Simulation summary

Calculations on Ba2CaSnS4 (#10) with r2SCAN meta-GGA (remark: doubtful) yield a hole mass (harmonic mean over directions) of 0.579 m_e.
Calculations on Zn4TeSe3 (P-43m) with r2SCAN+D3(BJ)-ATM yield a hole mass (harmonic mean over directions) of 0.261 m_e and an energy of mixing from ZnTe and ZnSe in the F-43m structure of 19.60 meV/atom.